formula & case & theory & remark & segregation energy at the most stable site, relative to a substitutional site in bulk NiSi (negative = favorable segregation) [eV] \\
\hline
Mo replacing Ni at the (110) twin boundary in NiSi with the MnP structure & solute concentration at the boundary of 1 atom/0.68 nm² & r²SCAN & not checked against measurements & -0.42 \\